Computed values

Calculations on the (110) face of barium metaniobate (C2/m) (10.8 Å film) with HISS yield an ionization potential (IP) of 8.3 eV.